[DFT (PBEsol)] TlZnRhI6 (space group P312): orientationally averaged effective hole mass (harmonic average) = 1.015 m0, G_VRH = 8.20 GPa, Hill Young's modulus E_H = 21.49 GPa, elastic stiffness coefficient c11 = 40.31 GPa, elastic stiffness coefficient c12 = 19.52 GPa
[MACE-MPA-0 (machine-learned potential)] IrPtAl2 (space group No. 47): B_0 = 241 GPa
[DFT (r2SCAN)] Ga7P2As2Sb3 (space group No. 119): lowest zone-center optical phonon frequency (negative if imaginary) = 43.53 cm⁻¹, average lattice thermal conductivity at 300 K = 18.14 W m⁻¹ K⁻¹, lattice thermal conductivity κ_⊥ (normal to c) at 300 K = 21.84 W m⁻¹ K⁻¹, average κ_L at 300 K (isotopically pure) = 18.52 W m⁻¹ K⁻¹
[PET-OMat-S (machine-learned potential)] In2Ga4N4SbAs (space group No. 5) (remark: doubtful: the cell and its end members may not have kept one structure): mixing enthalpy with respect to Imm2 InGa2N2As and Imm2 InGa2N2Sb = 6.737 meV atom⁻¹